First-principles data

Q: What does r²SCAN give for Sr8Ag2Zn (C2/m)?
A: The principal EFG component V<sub>zz</sub> at the Ag site is -1.54 ×10²¹ V/m², the quadrupole asymmetry parameter for silver is 0.34, the principal EFG component V<sub>zz</sub> at the Zn site is -0.99 ×10²¹ V/m², the quadrupole asymmetry parameter for zinc is 0.79, the Zn quadrupolar coupling constant C<sub>Q</sub> (absolute value) is 2.91 MHz and the Zn NQR frequency ν<sub>NQR</sub> (highest line) is 0.795 MHz.

Task: estimate the r²SCAN with HSE06 band edges result for substitutional indium on the zinc site in zinc rhodate spinel (under the most favorable growth conditions for the defect) (remark: further charges may be stable).
Answer: E<sub>f</sub>(q = +1, E<sub>F</sub> = E<sub>VBM</sub>) -0.53 eV

Task: estimate the r²SCAN+rVV10 result for Na2UPuTe4 (P2/m).
Answer: average net Bader charge per Na atom 0.85 e, average net Bader charge per U atom 1.73 e, average net Bader charge per Pu atom 1.57 e and average net Bader charge per Te atom -1.25 e

In experiments on LiI (Fm-3m), the zone-centre TO phonon is 144 cm⁻¹ (NaCl structure).
Q: What does PBE0 give for LiI (Fm-3m)?
A: The ν<sub>TO</sub>(Γ) is 118 cm⁻¹.

Q: What does r²SCAN give for Ca<sub>5</sub>In<sub>2</sub>Sb (I4/mcm)?
A: The Sb quadrupolar coupling constant C<sub>Q</sub> (absolute value) is 39.9 MHz and the Sb NQR frequency ν<sub>NQR</sub> (highest line) is 12.0 MHz.

Task: estimate the r²SCAN result for Ba<sub>2</sub>Mg<sub>5</sub>Zn<sub>4</sub> (C2/m).
Answer: elastic stiffness constant C<sub>46</sub> -6.5 GPa

Q: What does r²SCAN + SOC give for holes in Bi<sub>2</sub>In<sub>2</sub>Se<sub>5</sub> (P-3m1) (remark: The undoped crystal's own electrons and holes change the coefficient by 10 μV/K or more up to 10²⁰ per cm³ at 300 K, up to 10²¹ at 600 K and up to 10²¹ at 900 K, and the second set's often at heavier doping and lower temperature too. Those values, of which some even have their sign reversed, hang on the overlap, and on giving electrons and holes the same relaxation time. r2SCAN can close a real gap. HSE06 gives these bands no gap)?
A: The Seebeck coefficient α for a doping density of 1e+18/cm³ at 900 K is -3 uV/K and the Seebeck coefficient α for a doping density of 1e+20/cm³ at 900 K is 1 uV/K.

Q: What does r²SCAN give for a defect pair of substitutional calcium on the lanthanum site and the aluminum vacancy in rhombohedral lanthanum aluminum oxide (remark: the host may rearrange around Ca_La–v_Al(0); a level of Ca_La–v_Al may be missing)?
A: The ε(0/4-) − E<sub>v</sub> is 0.62 eV.

Task: estimate the r²SCAN result for recoil-free γ-ray resonance absorption by gold-197 in LaAu<sub>4</sub>Sn<sub>6</sub> (I-42m).
Answer: Mössbauer quadrupole splitting of gold -0.61 mm/s, principal EFG component V<sub>zz</sub> at the Au site -5.61 ×10²¹ V/m² and quadrupole asymmetry parameter for gold 0.32

Q: What does r²SCAN+rVV10 with HSE06 band edges give for orthorhombic CsPbBr<sub>3</sub>(010) covered by Hf<sub>3</sub>Ge<sub>2</sub>(100) (remark: this method failed a lab check: a barrier's change between two metals on one substrate)?
A: The electron barrier height is 0.71 eV.

Q: What does r²SCAN give for RhPt<sub>2</sub>Zn<sub>5</sub> (I4/mmm)?
A: The principal EFG component V<sub>zz</sub> at the Pt site is 19.7 ×10²¹ V/m² and the quadrupole asymmetry parameter for platinum is 0.00.

Task: estimate the r²SCAN with HSE06 band edges result for the bismuth self-interstitial in Bi<sub>2</sub>W<sub>2</sub>O<sub>9</sub> (Pbcn) (under the most favorable growth conditions for the defect).
Answer: E<sub>form</sub> (E<sub>F</sub> at midgap) -0.96 eV

Task: estimate the r²SCAN+rVV10 result for the NaCl(110)–Pb(111) interface.
Answer: equilibrium interface separation d<sub>eq</sub> 3.20 Å

Task: estimate the r²SCAN + SOC result for MnIr<sub>6</sub>Al<sub>5</sub> (Cmmm).
Answer: orbital moment μ<sub>L</sub> of Mn for b-axis magnetisation 0.043 μB and Mn orbital magnetic moment (spin quantization axis along a) 0.044 μB

Task: estimate the r²SCAN+rVV10 result for the 197Au Mössbauer spectrum of CsRb3Au2P2 (Pm).
Answer: Mössbauer quadrupole splitting of gold -6.32 mm/s, principal EFG component V<sub>zz</sub> at the Au site -59.6 ×10²¹ V/m² and quadrupole asymmetry parameter for gold 0.01

Task: estimate the HSE result for BaRuV2O8 (C2/m).
Answer: calculated energy band gap 1.52 eV